DFT results

compound & functional & remark & result \\
\hline
amorphous B₀.₇Si₀.₃O₁.₆₅/4H-SiC heterojunction & r2SCAN with hybrid band edges & a learned potential made the glass & ΔEv (barrier for holes from 4H-SiC into B₀.₇Si₀.₃O₁.₆₅) 3.43 eV \\
Nb/amorphous HfO₂ & r2SCAN with HSE06 band edges & a learned potential made the glass; doubtful & φBp 4.13 eV \\
amorphous Ta₀.₆Al₀.₄O₂.₁/GaN heterojunction & r2SCAN with hybrid band edges & a learned potential made the glass & ΔEv (barrier for holes from GaN into Ta₀.₆Al₀.₄O₂.₁) 1.42 eV \\
cubic CoSi(100)/β-BiF₃(100), fit 2 & r2SCAN+rVV10 with HSE06 band edges & this method failed a lab check: a barrier's change between two metals on one substrate & φBp 4.49 eV \\